{"formula": "ordered LaCd0.5Zn0.5SbO", "sg": "P-4m2, tetragonal", "xc": "HSE06", "computed energy band gap [eV]": 1.0}
{"formula": "Pb3HfZr2O9", "sg": "P3m1, trigonal", "case": "Sn_Pb center (site 3 of 3), 1 in every 9 substituted", "xc": "r²SCAN", "cell parameter a [Å]": 5.886, "c lattice constant [Å]": 7.312, "average nearest-neighbor distance at the 3-coordinate dopant site [Å]": 2.204, "change in average atomic volume [%]": 0.018}
{"formula": "Ag2CuSnSe4", "sg": "I-42m, tetragonal", "case": "Se_Sn^0 center, 32-atom host supercell, chemical potentials taken from the elemental phases", "xc": "HSE06", "remark": "doubtful: it includes the strain energy of another functional's geometry", "defect formation enthalpy ΔHf [eV]": 2.6}
{"formula": "manganese aluminum", "sg": "P4/mmm, tetragonal", "xc": "PBEsol+DMFT", "highest long-lived on-site d-electron moment in the paramagnetic (PM) phase [μ_B]": 2.258, "max. d-shell μ_inst [μ_B]": 2.756}
{"formula": "Mg3Y3Zn2Al", "case": "(10-10) film, about 13 Å thick (on the ordered crystal's own axes)", "xc": "HISS", "D(E) averaged from about 0.2 eV below to about 0.2 eV above EF [states/eV per atom]": 0.624}
{"formula": "V3Ru", "sg": "Fm-3m, cubic", "case": "Va_V^0 center (next to 4 Ru and 4 V), 32-atom supercell, Ru-rich conditions", "xc": "r²SCAN", "remark": "doubtful", "defect formation enthalpy ΔHf [eV]": 3.2}
{"formula": "cubic strontium titanate", "case": "La_Sr center, 1 in every 8 substituted", "xc": "rSCAN", "computed width of the largest electronic gap close to EF [eV]": 2.463, "computed energy gap between occupied and unoccupied states [eV]": 0.000, "experimental value": "undoped SrTiO3 (Pm-3m): band gap = 3.2 eV (bulk)"}
{"formula": "In6P2As3Sb", "sg": "P3m1, trigonal", "case": "Sb_In^0 center (site 3 of 6), 36-atom host supercell", "xc": "BEEF-vdW", "D(E) averaged from about 0.4 eV below to about 0.4 eV above EF [states/eV per atom]": 0.463}
{"formula": "Ta3Mo5", "sg": "I4/mmm, tetragonal", "xc": "SevenNet-0 (machine-learned potential)", "ΔHf [eV per atom]": -0.2}
{"formula": "ScSb3Se6", "sg": "P1, triclinic", "xc": "CAM-B3LYP", "computed width of the largest electronic gap close to EF [eV]": 2.420, "computed energy gap between occupied and unoccupied states [eV]": 2.420}
{"formula": "CaAg2In (110)", "sg": "Fm-3m, cubic", "case": "9.8 Å slab", "xc": "HSE06", "computed energy band gap [eV]": 0.0}
{"formula": "Ti2Mn2VFeAl2", "sg": "P-4m2, tetragonal", "xc": "r²SCAN", "remark": "doubtful", "magnetic moment [μ_B/atom]": 1.0}
{"formula": "Co2FeSi", "sg": "Pm-3m, cubic", "xc": "r²SCAN", "cell parameter a [Å]": 5.598, "theoretical density [g/cm^3]": 7.643, "nearest-neighbor distance averaged over all atoms [Å]": 2.404, "mean nearest-neighbour (NN) distance of silicon for a coordination number of 8 [Å]": 2.404}
{"formula": "Ti4CuBi2", "sg": "C2/c", "xc": "HSE06", "D(E) averaged from about 0.4 eV below to about 0.4 eV above EF [states/eV per atom]": 0.819}
{"formula": "TaNbWMo", "sg": "P4mm", "case": "(110) surface, 11.3 Å film", "xc": "HSE06", "remark": "doubtful: it includes the strain energy of another functional's geometry", "surface formation energy [J m⁻²]": 3.0}
{"formula": "monteponite (cadmium oxide)", "case": "N_O center, 1 in every 16 substituted", "xc": "PBEsol", "D(E) averaged from about 0.4 eV below to about 0.4 eV above EF [states/eV per atom]": 0.297}
{"formula": "Rb2Co2NiS4", "sg": "Fmmm", "case": "Fe substituting for Ni, 1 in 4", "xc": "r²SCAN", "substitution energy E_sub [eV]": 0.2}
{"formula": "sodium orthotitanate", "sg": "P-1, triclinic", "case": "Va_Na^0 center (site 1 of 4), 36-atom host supercell, chemical potentials taken from the elemental phases", "xc": "r²SCAN", "defect formation enthalpy ΔHf [eV]": 4.3}
{"formula": "Cs2PbCl2Br2", "sg": "I4/mmm", "case": "(100) surface, 8.4 Å film", "xc": "HISS+SOC", "computed energy band gap [eV]": 3.2}
{"formula": "TiGeO4 (100)", "sg": "I-4m2, tetragonal", "case": "5.6 Å slab", "xc": "r²SCAN", "ionization potential (IP) [eV]": 7.0}
{"formula": "Ag4CuIn3", "sg": "P3m1, trigonal", "case": "Va_In^0 center (site 2 of 3), 32-atom host supercell", "xc": "HISS", "remark": "doubtful", "D(E) averaged from about 0.4 eV below to about 0.4 eV above EF [states/eV per atom]": 0.215}
{"formula": "CuAu-ordered copper indium sulfide", "case": "As_S center, 1 in every 16 substituted", "xc": "r²SCAN", "cell parameter a [Å]": 3.941, "c lattice constant [Å]": 5.511, "average nearest-neighbor distance at the 4-coordinate dopant site [Å]": 2.448, "change in average atomic volume [%]": 0.869}
{"formula": "Y2Pt3CuGe4", "sg": "P-4m2", "case": "neutral Cu-on-Y antisite, 30-atom cell", "xc": "r2SCAN+SOC", "D(E) averaged from about 0.4 eV below to about 0.4 eV above EF [states/eV per atom]": 0.407}
{"formula": "ordered In0.5Al1.5BAs3", "sg": "P1, triclinic", "case": "Hg_B center (site 1 of 2), 1 in every 4 substituted", "xc": "LDA", "remark": "doubtful: it includes the strain energy of another functional's geometry", "substitution energy E_sub [eV]": -0.9}
{"formula": "half-Heusler LiAlSi", "case": "Ge_Si center, 1 in every 16 substituted", "xc": "PET-OMat-S (machine-learned potential)", "substitution energy E_sub [eV]": -0.3}
{"formula": "HfCo4Ag", "sg": "F-43m", "case": "neutral N interstitial, 24-atom cell", "xc": "optB88-vdW", "D(E) averaged from about 0.4 eV below to about 0.4 eV above EF [states/eV per atom]": 1.209, "spin polarization near EF [%]": -48.10, "net spin magnetic moment per cell [μ_B]": 14.34, "largest local magnetic moment (spin contribution) [μ_B]": 1.222}
{"formula": "ErCrO4", "sg": "I41/a", "case": "(001) surface, 5.6 Å film", "xc": "MACE-MPA-0 (machine-learned potential)", "surface formation energy [J m⁻²]": 0.7}
{"formula": "AgIn3As2S2", "sg": "P-4m2", "case": "neutral In vacancy (next to 2 As and 2 S), 32-atom cell", "xc": "r²SCAN", "average nearest-neighbor outward relaxation at the defect site [Å]": -0.195, "largest displacement of a host atom [Å]": 0.341}
{"formula": "Hf2TiTe6", "case": "neutral Ti-on-Te antisite (next to 3 Hf) in a sheet, 27-atom cell", "xc": "PBEsol", "D(E) averaged from about 0.4 eV below to about 0.4 eV above EF [states/eV per atom]": 0.629}
{"formula": "CrMoRu6", "sg": "P-6m2, hexagonal", "xc": "SevenNet-l3i5 (machine-learned potential)", "mean atomic volume [A^3/atom]": 14}
{"formula": "Li2TlI3", "sg": "P-4m2, tetragonal", "case": "Va_I^0 center (4-fold site), 48-atom host supercell, chemical potentials taken from the elemental phases", "xc": "PBEsol", "defect formation enthalpy ΔHf [eV]": 3.6}
{"formula": "LiCrGe2O6 (001)", "sg": "C2/c, monoclinic", "case": "10.2 Å slab", "xc": "PBEsol+DMFT", "computed energy band gap [eV]": 2.0}